1. CaF2(111), reaction Ca* + 2 F* + 2 HCOOH(g) → Ca vacancy + Ca(HCOO)2(g) + 2 HF(g) at a top Ca atom (originally bonded to 7 F), 1.52 nm² cell: ωB97M-V//r²SCAN+rVV10 (remark: r2SCAN+rVV10 missed its lab check on which materials etch) overall reaction energy per atom removed 5.76 eV
2. ordered Hf$_{0.5}$Zr$_{0.5}$O$_2$ (space group Pc, No. 7), O vacancy complexed with Ga incorporated on the Hf sublattice, on the O site with 2 Hf + 1 Zr neighbours at a mean 2.11 Å, net spin 1 μB at charge 0 and 0 μB at charge -1: DFT (r2SCAN) (remark: one charge is never the lowest (negative U); one vibration describes it poorly; the host also self-traps holes; such values missed their lab check) emission width at 0 K (hole capture at charge -1) 0.46 eV
3. H-passivated Ge(100)-(2×1), each dimer atom bonded to one H, reaction Ge-H* + TiCl4 → Ge-Cl* + TiHCl3 (ligand's swap with surface hydrogen), 1.28 nm² cell: HSE06-D3(BJ)//r²SCAN+rVV10 (remark: not checked against measurements) activation barrier (from the adsorbed state) 1.07 eV, transition-state energy (relative to the separated reactants) 0.43 eV, reverse barrier (from the adsorbed products) 0.11 eV, overall barrier (largest rise from any state to a later one, desorption included) 1.64 eV
4. Pca21 HfO$_2$ with S replacing 3.12% of the anions, stress-free, Hf32O62S2 cell: DFT (r2SCAN) (remark: not checked against measurements) mean optical permittivity 4.91
5. amorphous In-Ga oxide (In:Ga = 3:1), O atom (bonded to 3 In and 1 Ga; 3.68 Å from the defect) at interstitial H (charge +1; as a hydroxyl; nearest metals In at 2.5 Å, In at 2.7 Å, In at 2.9 Å, In at 3.0 Å and In at 3.1 Å): HSE06 on r²SCAN geometries (remark: such values missed their lab check; a learned potential made the glass) quadrupole coupling C_Q of ¹⁷O -2.12 MHz
6. aqueous-phase Hf–O bond breaking by the HF$_2$⁻ anion in hafnium silicate modeled by the HfF$_3$-OSi(OH)$_3$ cluster, 3 further explicit waters, etchant at 1 mol/L, a path on which the metal first binds the new group: ωB97M-V/SMD//B3LYP-D4 (remark: this method missed its lab check; in ωB97M-V/SMD it lies below a neighboring minimum, so is no barrier from that side; includes the metal's uptake of water; the metal may hold too few waters; forms with a further bridge, which can be much lower, were left out) Gibbs energy of the third transition state relative to the separated reactants (H transfer, 25 °C) -142.5 kJ/mol
7. Ag (space group Fm-3m), Hf on Ag's site at the 1/2⟨110⟩ edge dislocation, Burgers vector 1/2⟨110⟩, line along ⟨112⟩, glide plane (111), one defect per 9.9 Å of line: DFT (PBEsol) (remark: the same calculation in r2SCAN missed its lab check) binding energy to the dislocation (positive if they attract) 0.06 eV
8. CH$_3$CCHCCH surface species on a Ni$_2$Al$_3$(10-11) slab with aluminum termination: r²SCAN+rVV10//rev-vdW-DF2 (remark: the same calculation in rev-vdW-DF2 missed its lab check) formation energy (against CH4(g) and H2(g)) 5.22 eV